Simulation summary

Crystal & Symmetry & Theory & Average QTAIM charge of Y [e] & Average QTAIM charge of In [e] & Average QTAIM charge of O [e] \\
\hline
Y3InO & Ama2 & r2SCAN+rVV10 & 1.37 & -2.43 & -1.47 \\